| crystal | symmetry | system | method | remark | result |
|---|---|---|---|---|---|
| zinc-blende ZnS | F-43m | Gd on Zn's site | HSE06 | this method missed its lab check | maximum stable charge state 1 e; lowest charge state that is stable 0.00 e |
| monoclinic ZrO₂ | P2₁/c | complex of an Y-for-Zr substitution and a N-for-O substitution, most stable geometry for each charge state | r2SCAN | not checked against measurements | relaxation volume ΔV_rel of the +4 charge state, Fermi energy at the valence band edge 17.6 Å3; relaxation volume (charge state +4, electron reservoir at the CBM) 18.0 Å3; formation energy shift per percent of tensile biaxial (001) strain, q = +4, at E_F = E_V -135 meV/%; formation energy strain slope, uniaxial tension ∥ [100], q = +4, E_F − E_VBM = 0 -36 meV/% |
| Si-N cleavage by F⁻(aq) + NH₄⁺(aq) in Si(OH)₃-NHSi(OH)₃ (SiN cluster model) | - | with 3 extra water molecules treated explicitly, 1 mol L⁻¹ preassembled etchant, via an associative pathway | ωB97M-V/C-PCM//B3LYP-D4 | this method missed its lab check | product-complex free energy at 25 °C, referenced to the free reactants -24.1 kJ mol⁻¹ |
| amorphous Ga-Zn oxide (Ga:Zn = 2:1) | - | Zn atom (neighbours O at 1.96, 1.98, 1.98, 2.02 and 2.36 Å; nearest metal Ga at 3.07 Å; 2.06 Å from the defect) at an O vacancy with one H 3.6 Å away (charge 0; as H on metal; the missing O was bonded to 2 Ga and 1 Zn; the metals nearest to the vacant site are Ga at 1.6 Å, Ga at 1.8 Å, Zn at 2.1 Å, Ga at 3.2 Å and Ga at 3.3 Å) | LAK on r2SCAN geometries | not checked against measurements; a learned potential made the glass; the isotropic part lacks core polarization; this form is never the stable one in HSE06 | ⁶⁷Zn isotropic hf coupling -5.3 MHz; smallest-magnitude ⁶⁷Zn A-tensor principal component -4.9 MHz; ⁶⁷Zn hyperfine principal value (intermediate in magnitude) -5.4 MHz; ⁶⁷Zn hyperfine tensor eigenvalue of greatest magnitude -5.6 MHz |